Calculated properties

compound	system	functional	Ni–N(ring) distance [Å]	shortest nickel–water bond length [Å]	longest Ni–OH2 bond length [Å]
[Ni(C6H4N3)(H2O)5]⁺(aq)	octahedral, triplet, ligand bound by 1 ring N; ligand, in any protonation state: benzotriazole	B3LYP-D4/C-PCM with no outer waters	2.040	2.099	2.115
aqueous-phase [Ni(C3H4N2)2(H2O)4]2+	octahedral, triplet, ligand bound by 2 ring N, protonated at ring N ×2; ligand, in any protonation state: pyrazole	B3LYP-D4/C-PCM with no outer waters	2.055	2.109	2.123